DFT results

Calculations on SrAu2(SO4)4 [C2/c] with DFT-r2SCAN yield a nearest neighbours (S–O) of 1.43 Å, a nearest neighbours (Au–O) of 2.00 Å and a nearest neighbours (Sr–O) of 2.48 Å.

With DFT-HSE06, we obtain for the (010) Sn3GeO8 surface [Immm] (terminated by 2 O over Sn3GeO4, from the bulk band edges) an ionization energy of 9.16 eV.

With DFT-r2SCAN, we obtain for the neutral point defect Va_{O} in Bi2Cu2O2SeS [P4mm] (μ_O at the O-rich limit) a formation energy of 3.67 eV.

Calculations on the (001) Ca5MgZn2 surface [I4/mcm] (terminated by Mg over 2 Ca and, on the other side, terminated by 2 Ca over CaZn2) with DFT-r2SCAN yield a mean surface energy of 0.57 J/m² and a mean tensile surface stress averaged over directions of 0.1 N/m.

Calculations on TaHS2 [R3m] with r2SCAN+rVV10 yield a nearest neighbours (Ta–H) of 1.92 Å, a nearest neighbours (H–S) of 2.51 Å and a nearest neighbours (Ta–S) of 2.52 Å.

With r2SCAN+rVV10 with HSE06 band edges, we obtain for the point defect N_{Te} in MgCd7Te8 [F-43m] (Wyckoff position 16e at (0.12, 0.12, 0.12)) a transition level above valence band (0/-1) of 0.09 eV and a transition level below conduction band (0/-1) of 1.67 eV.

With r2SCAN+rVV10, we obtain for the (130) BaLaAgS3 surface [Cmcm] (terminated by Ag over BaS) a calculated gap at face of 1.98 eV.

Calculations on the (0001) surface of Ba2CaSi2O6 [R-3m] (ending in Si over Ba, from the bulk band edges) with DFT-r2SCAN yield an ionization energy of 5.24 eV.